{"formula": "amorphous InGaZnO₄", "case": "O atom (bonded to 1 In and 3 Ga; 2.75 Å from the defect) at an O vacancy holding one H (charge -1; as H on metal; the missing O was bonded to 1 In, 1 Ga and 1 Zn; nearest metals In at 1.9 Å, Ga at 2.1 Å, Zn at 2.1 Å, Ga at 2.8 Å and Ga at 3.2 Å)", "xc": "HSE06 on r2SCAN geometries", "remark": "such values missed their lab check; a learned potential made the glass; it may ionize in a larger cell; metals trap two of the electrons, and in HSE06 such forms are almost never as stable as charge +1", "¹⁷O QCC (C_Q) [MHz]": 2.63}
{"formula": "amorphous Ga₂O₃", "case": "O atom (bonded to 3 Ga; 2.59 Å from the defect) at interstitial H (charge -1; as H on metal; nearest metals Ga at 1.5 Å, Ga at 1.9 Å, Ga at 2.9 Å, Ga at 3.2 Å and Ga at 3.3 Å)", "xc": "LAK on r2SCAN geometries", "remark": "such values missed their lab check; a learned potential made the glass; usually not the lowest form at this charge", "¹⁷O QCC (C_Q) [MHz]": 4.97}
{"formula": "amorphous In-Ga oxide (In:Ga = 3:1)", "case": "O atom (bonded to 3 In at 2.08 to 2.10 Å), defect-free, quenched sample 4", "xc": "LAK on r2SCAN geometries", "remark": "such values missed their lab check; a learned potential made the glass", "¹⁷O QCC (C_Q) [MHz]": 5.84}
{"formula": "amorphous oxide with a metal composition of In:Ga:Zn = 4:2:3", "case": "O atom (bonded to 3 In and 1 Zn; 3.07 Å from the defect) at an O vacancy (charge 0; the missing O was bonded to 4 In; nearest metals In at 2.2 Å, In at 2.2 Å, In at 2.4 Å, In at 2.4 Å and In at 3.1 Å)", "xc": "HSE06 on r2SCAN geometries", "remark": "such values missed their lab check; a learned potential made the glass", "¹⁷O QCC (C_Q) [MHz]": 2.43}
{"formula": "amorphous oxide with a metal composition of In:Ga:Zn = 1:3:6", "case": "O atom (bonded to 1 Ga and 3 Zn; 3.05 Å from the defect) at an O vacancy holding one H (charge +1; as H on metal; the missing O was bonded to 1 In and 2 Zn; nearest metals Zn at 1.9 Å, In at 2.1 Å, Zn at 2.4 Å, Zn at 3.0 Å and Zn at 3.0 Å)", "xc": "DFT (r2SCAN)", "remark": "such values missed their lab check; a learned potential made the glass", "¹⁷O QCC (C_Q) [MHz]": -0.59, "electric-field-gradient (EFG) asymmetry η": 0.65}
{"formula": "amorphous indium zinc oxide with an atomic In:Zn ratio of 1:3", "case": "O atom (bonded to 1 In and 3 Zn; 2.46 Å from the defect) at an O vacancy holding two H (charge 0; as two H on metals; the missing O was bonded to 3 In and 1 Zn; nearest metals In at 2.1 Å, Zn at 2.1 Å, In at 2.2 Å, In at 2.6 Å and Zn at 2.9 Å)", "xc": "DFT (r2SCAN)", "remark": "such values missed their lab check; a learned potential made the glass", "¹⁷O QCC (C_Q) [MHz]": 1.72, "electric-field-gradient (EFG) asymmetry η": 0.70}
{"formula": "amorphous oxide with a metal composition of In:Ga:Zn = 3:1:1", "case": "O atom (bonded to 2 In, 1 Ga and 1 Zn at 1.91 to 2.24 Å) (the higher in coupling of 2 such), no defects, quench #1", "xc": "r2SCAN with semicore states", "remark": "such values missed their lab check; a learned potential made the glass", "¹⁷O QCC (C_Q) [MHz]": 2.88}
{"formula": "amorphous indium zinc oxide with an atomic In:Zn ratio of 5:1", "case": "O atom (bonded to 3 In at 2.06 to 2.18 Å) (the higher in coupling of 2 such), no defects, quench #2", "xc": "r2SCAN with semicore states", "remark": "such values missed their lab check; a learned potential made the glass", "¹⁷O QCC (C_Q) [MHz]": 4.92}
{"formula": "amorphous oxide with a metal composition of In:Ga:Zn = 2:2:1", "case": "O atom (bonded to 2 In and 2 Zn; 3.08 Å from the defect) at interstitial H (charge -1; as a hydroxyl; nearest metals Zn at 2.5 Å, In at 2.7 Å, In at 2.8 Å, Ga at 2.9 Å and Zn at 2.9 Å)", "xc": "DFT (r2SCAN)", "remark": "such values missed their lab check; a learned potential made the glass; it may ionize in a larger cell; metals trap two of the electrons, and in HSE06 such forms are almost never as stable as charge +1; includes a lasting rearrangement of the glass; the sign means little, as η is near 1", "¹⁷O QCC (C_Q) [MHz]": -2.55, "electric-field-gradient (EFG) asymmetry η": 1}
{"formula": "amorphous oxide with a metal composition of In:Ga:Zn = 3:1:2", "case": "O atom (bonded to 3 In and 1 Zn; 3.05 Å from the defect) at interstitial H (charge -1; as H on metal; nearest metals Zn at 1.7 Å, Zn at 1.7 Å, In at 3.0 Å, In at 3.2 Å and Ga at 3.3 Å)", "xc": "DFT (r2SCAN)", "remark": "such values missed their lab check; a learned potential made the glass; the structure isn't a minimum in HSE06; usually not the lowest form at this charge; includes a lasting rearrangement of the glass", "¹⁷O QCC (C_Q) [MHz]": 1.49, "electric-field-gradient (EFG) asymmetry η": 0.80}
{"formula": "amorphous In-Ga-Zn oxide (In:Ga:Zn = 1:4:1)", "case": "O atom (bonded to 2 Ga and 1 Zn; 2.52 Å from the defect) at an O vacancy holding one H (charge +1; as H on metal; the missing O was bonded to 3 Ga; nearest metals Ga at 1.8 Å, Ga at 2.0 Å, Ga at 2.1 Å, Ga at 2.8 Å and Ga at 3.4 Å)", "xc": "DFT (r2SCAN)", "remark": "such values missed their lab check; a learned potential made the glass", "¹⁷O QCC (C_Q) [MHz]": 5.42, "electric-field-gradient (EFG) asymmetry η": 0.58}
{"formula": "amorphous oxide with a metal composition of In:Ga:Zn = 1:1:2", "case": "O atom (neighbours Ga at 1.80 Å (which has 4 O), Ga at 1.86 Å (4 O), Zn at 1.96 Å (4 O); 3.42 Å from the defect) at interstitial H (charge -1; as H on metal; nearest metals Zn at 1.7 Å, Zn at 1.8 Å, Ga at 2.2 Å, Zn at 2.9 Å and Zn at 3.1 Å)", "xc": "LAK on r2SCAN geometries", "remark": "such values missed their lab check; a learned potential made the glass; usually not the lowest form at this charge; includes a lasting rearrangement of the glass", "¹⁷O QCC (C_Q) [MHz]": 4.07, "electric-field-gradient (EFG) asymmetry η": 0.87}
{"formula": "amorphous oxide with a metal composition of In:Ga:Zn = 2:1:1", "case": "O atom (bonded to 3 In and 1 Ga at 1.97 to 2.29 Å), no defects, quench #6", "xc": "DFT (r2SCAN)", "remark": "such values missed their lab check; a learned potential made the glass", "¹⁷O QCC (C_Q) [MHz]": -1.46, "electric-field-gradient (EFG) asymmetry η": 0.86}
{"formula": "amorphous indium zinc oxide with an atomic In:Zn ratio of 1:1", "case": "O atom (bonded to 2 In and 1 Zn; 3.06 Å from the defect) at interstitial H (charge +1; as a hydroxyl; nearest metals In at 2.5 Å, In at 2.6 Å, In at 2.9 Å, In at 3.2 Å and Zn at 3.2 Å)", "xc": "HSE06 on r2SCAN geometries", "remark": "such values missed their lab check; a learned potential made the glass; includes a lasting rearrangement of the glass", "¹⁷O QCC (C_Q) [MHz]": -2.96}
{"formula": "amorphous oxide with a metal composition of In:Ga:Zn = 1:2:1", "case": "O atom (bonded to 1 In, 1 Ga and 2 Zn; 2.55 Å from the defect) at interstitial H (charge -1; as H on metal; nearest metals Zn at 1.7 Å, Ga at 1.9 Å, Ga at 2.5 Å, Ga at 2.8 Å and Zn at 3.1 Å)", "xc": "HSE06 on r2SCAN geometries", "remark": "such values missed their lab check; a learned potential made the glass; usually not the lowest form at this charge; includes a lasting rearrangement of the glass", "¹⁷O QCC (C_Q) [MHz]": 1.05}
{"formula": "amorphous indium zinc oxide with an atomic In:Zn ratio of 2:1", "case": "O atom (bonded to 2 In and 1 Zn; 3.29 Å from the defect) at interstitial H (charge -1; as H on metal; nearest metals In at 1.9 Å, In at 2.1 Å, In at 3.6 Å, In at 3.7 Å and In at 3.8 Å)", "xc": "LAK on r2SCAN geometries", "remark": "such values missed their lab check; a learned potential made the glass; usually not the lowest form at this charge", "¹⁷O QCC (C_Q) [MHz]": 4.91}
{"formula": "amorphous oxide with a metal composition of In:Ga:Zn = 1:3:2", "case": "O atom (bonded to 2 Ga and 1 Zn; 2.97 Å from the defect) at an O vacancy (charge 0; the missing O was bonded to 3 Ga; nearest metals Ga at 1.4 Å, Ga at 1.7 Å, Ga at 1.9 Å, Zn at 3.5 Å and Zn at 3.5 Å)", "xc": "HSE06 on r2SCAN geometries", "remark": "such values missed their lab check; a learned potential made the glass", "¹⁷O QCC (C_Q) [MHz]": 5.32}
{"formula": "amorphous oxide with a metal composition of In:Ga:Zn = 2:1:2", "case": "O atom (bonded to 3 In and 1 Zn; 3.95 Å from the defect) at interstitial H (charge -1; as a hydroxyl; nearest metals Zn at 2.3 Å, In at 2.5 Å, Zn at 2.5 Å, In at 2.6 Å and Ga at 2.7 Å)", "xc": "LAK on r2SCAN geometries", "remark": "such values missed their lab check; a learned potential made the glass; it may ionize in a larger cell; metals trap two of the electrons, and in HSE06 such forms are almost never as stable as charge +1; includes a lasting rearrangement of the glass", "¹⁷O QCC (C_Q) [MHz]": -1.78}